Calculated properties

one-shot HSE06 on r²SCAN+rVV10 orbitals and geometries predicts that a freestanding (010)-oriented Hf0.5Zr0.5O2 thin film 6 cation layers thick, cut from the ferroelectric orthorhombic Pca2_1 phase ([001] polar axis, layer-by-layer Hf/Zr ordering, biaxial strain ε = +3%, adsorbate-free) (remark: not checked against measurements) has a surface energy per unit area (mean of both faces, relative to the equally strained crystal) of 1.7 J m-2, a total energy referenced to the zero-strain bulk monoclinic phase (space group P21/c) of 629.3 meV per cation and an E_bulk(parent crystal, same strain) − E_bulk(monoclinic P21/c, unstrained) of 132.5 meV per cation.